First-principles data

With HSE06, we obtain for tetragonal SnSe2 (tin diselenide) (space group I-42d) a calculated band gap of 2.00 eV. When SnSe2 (phase not stated) is measured, the band gap is 1.0 eV (indirect, bulk).